Simulation summary

With r²SCAN on HSE06 geometries, we obtain for Re at the Mg position in MgO (space group Fm3̄m) (charge +1, spin 1, about D4h symmetry, nucleus: Mg with 6 O at 2.06 to 2.15 Å, 3.02 Å from the atom with the most spin, mean of 8 alike) (remark: the isotropic part lacks core polarization) a ²⁵Mg isotropic hyperfine coupling constant of -0.51 MHz and a b(²⁵Mg) = (A∥ − a)/2 of -0.14 MHz.